At the DD-PBE0 on HSE06 geometries level, a Fe–Zn defect pair (Feᵢ–Zn_Si) in Si-I (charge 0, spin 2, about Cs symmetry, nucleus: Si with 4 Si at 2.34 to 2.41 Å and 1 Fe at 2.48 Å, 2.48 Å from the atom with the most spin, mean of 2 alike) shows a Voronoi spin population of the atom of 0.057 electrons.